Within r2SCAN+rVV10, the point defect Mn_Mo in TiTaWMo in F4̄3m (1 out of 8) is found to have a substitutional energy of 0.33 eV.
Within HSE06, the point defect Lu_W in WAl₅ in P6₃22 (1 out of 8) (remark: doubtful) is found to have a substitutional energy of 1.12 eV.
Within PBEsol, titanium-site vanadium (next to 4 Al and 8 Ti) in Ti₅Zn₂Al in I4/mmm (1 out of 20) (remark: doubtful: it relaxed to a cell whose proportions differ from the given one's by over 8%) is found to have a substitutional energy of 0.33 eV.
Within MS1, Cl substituting for Se (site 3 of 3) in TaPtSSe3 in P3m1 (1 in 12) (remark: doubtful: it includes the strain energy of another functional's geometry) is found to have a substitutional energy of 0.74 eV.